Na3In2(PO4)3 in C2/c by r2SCAN => energy of formation -2.4 eV/atom
La2Pt in Pnma, (013) surface by r2SCAN => surface energy 0.7 J/m2